Computed values

Q: What does DFT (LDA) give for hexagonal Co3 Ga2 Sr1 [P6/mmm, no. 191] (lattice fixed to that of SrIr<sub>3</sub>Ga<sub>2</sub>)?
A: The net spin moment is 0.35 μB/atom.